{"compound": "ordered In0.25Ga0.75P0.75Sb0.25", "space_group": "Pm", "system": "Si_In, sublattice concentration 1/4", "method": "LAK", "remark": "doubtful: it includes the strain energy of another functional's geometry", "substitution energy [eV]": 1.1}
{"compound": "B2BiFO4", "space_group": "P32", "system": "Ge_B (next to 1 F and 3 O), sublattice concentration 1/6", "method": "PBEsol", "remark": "doubtful: the cell isn't fully relaxed", "substitution energy [eV]": 4.4}
{"compound": "ordered W0.2Mo0.8S1.6Se0.4", "space_group": "Cm", "system": "Br_S (site 4 of 8), sublattice concentration 1/24", "method": "r2SCAN+rVV10", "substitution energy [eV]": 1.5}
{"compound": "Cu3Au-type Ir3Ti", "system": "vanadium on the Ir site, sublattice concentration 1/24", "method": "HSE06", "substitution energy [eV]": 0.4}
{"compound": "stannite Cu2SiTe4Zn", "space_group": "I-42m", "system": "Ag_Zn, sublattice concentration 1/4", "method": "N12", "remark": "doubtful: it includes the strain energy of another functional's geometry", "substitution energy [eV]": 0.7}
{"compound": "ordered InP0.4As0.2Sb0.4", "space_group": "Cm", "system": "Si_P, sublattice concentration 1/6", "method": "PBEsol", "remark": "doubtful", "substitution energy [eV]": 1.2}
{"compound": "Al8Cu4Dy", "space_group": "C2/m", "system": "Zn_Cu, sublattice concentration 1/8", "method": "PBEsol", "substitution energy [eV]": 0.7}
{"compound": "Ti3AgS6", "space_group": "P-31c", "system": "Br substituting for S, 1 in 24", "method": "PET-OMat-S (machine-learned potential)", "substitution energy [eV]": -0.1}
{"compound": "Ba2GaSr", "space_group": "P4/mmm", "system": "Rb_Ba, sublattice concentration 1/16", "method": "HSE06", "remark": "doubtful: it includes the strain energy of another functional's geometry", "substitution energy [eV]": 1.0}
{"compound": "AsBiSc2Zr2", "space_group": "I4mm", "system": "Pb_Bi, sublattice concentration 1/5", "method": "SOGGA", "remark": "doubtful: it includes the strain energy of another functional's geometry", "substitution energy [eV]": 0.5}
{"compound": "PSSe2Y4", "space_group": "P2/m", "system": "Cl_S, sublattice concentration 1/4", "method": "r2SCAN+SOC", "remark": "doubtful: it includes the strain energy of another functional's geometry", "substitution energy [eV]": 1.8}
{"compound": "CGaNTi3", "space_group": "P-3m1", "system": "Ge_Ga, sublattice concentration 1/8", "method": "MACE-MPA-0 (machine-learned potential)", "substitution energy [eV]": -0.1}